[DFT-PBEsol] clean Si0.5Ge0.5(001)-2×1, band of the symmetric Si-H stretch of SiH3 bonded to Si (one mode per cell) at the reacting site after the step SiH4(g) → SiH3* + H* (at the two atoms of one dimer (bare Si and bare Si)), 2.5 nm² supercell (remark: the product may have lower forms): harmonic wavenumber = 2128 cm-1
[B3LYP-D4/C-PCM with no outer waters] singly charged CN anion in the aqueous phase, singlet; ligand, in any protonation state: cyanide: harmonic wavenumber = 2163 cm-1
[ωB97X-D3(BJ)] gaseous WS3⁻, doublet, anion of: tungsten trisulfide: harmonic wavenumber (mode 1 of 6 in ascending order) = 44 cm-1, harmonic wavenumber (mode 2 of 6 in ascending order) = 155 cm-1, harmonic wavenumber (mode 3 of 6 in ascending order) = 155 cm-1, harmonic wavenumber (mode 4 of 6 in ascending order) = 527 cm-1, harmonic wavenumber (mode 5 of 6 in ascending order) = 535 cm-1, harmonic wavenumber (mode 6 of 6 in ascending order) = 535 cm-1
[DFT-PBEsol] SiO2(101) (α-cristobalite, 4.9 single silanols/nm²), band of the umbrella of SiH3 bonded to O (mixed with the O-Si stretch of SiH3 bonded to O; the lower in wavenumber of 2 such; one mode per cell) at the reacting site after the step Hf-O-H* + SiH3(NiPr2) → Hf-O-SiH3* + HNiPr2 (earlier: HfCl4 binds at O-H and loses Cl as HCl, then H2O replaces the grafted group's Cl with OH, releasing HCl (three times)), 1.6 nm² supercell (remark: such values missed their lab check in r2SCAN+rVV10; the product may have lower forms): harmonic wavenumber = 925 cm-1
[r2SCAN+rVV10] clean Si(001)-2×1, band of the rock of SiH2 bonded to two Ge (one mode per cell) at the reacting site after the step SiH2(g) → SiH2* (at the two atoms of one dimer (bare Ge and bare Ge)), 2.4 nm² cell (remark: the product may have lower forms): harmonic wavenumber = 404 cm-1, harmonic wavenumber with D in place of H = 317 cm-1
[DFT-PBEsol] hydroxylated α-Al2O3(0001) surface with 15.3 bridging OH groups per nm², band of the Mo-O stretch of O bonded to Mo (one mode per cell) at the reacting site after the step O-H* + MoOCl4 → O-MoOCl3* + HCl, 1.4 nm² supercell (remark: such values missed their lab check in r2SCAN+rVV10; the product may have lower forms): harmonic wavenumber = 990 cm-1
[ωB97X-D3(BJ)] gaseous BiCl3, name: bismuth trichloride: harmonic wavenumber (mode 1 of 6 in ascending order) = 108 cm-1, harmonic wavenumber (mode 2 of 6 in ascending order) = 110 cm-1, harmonic wavenumber (mode 3 of 6 in ascending order) = 125 cm-1, harmonic wavenumber (mode 4 of 6 in ascending order) = 348 cm-1, harmonic wavenumber (mode 5 of 6 in ascending order) = 348 cm-1, harmonic wavenumber (mode 6 of 6 in ascending order) = 373 cm-1
[DFT-PBEsol] Ge(100)-(2×1):H,OH (one of each per dimer, OH at the same end of every dimer in a row), band of the rock of CH3 bonded to N (the 3rd highest in wavenumber of 3 such; 6 modes per cell) at the reacting site after the step O-H* + Hf(NMe2)4 → O-Hf(NMe2)3* + HNMe2, 1.3 nm² supercell (remark: the product may have lower forms): harmonic wavenumber (intensity-weighted mean) = 1037 cm-1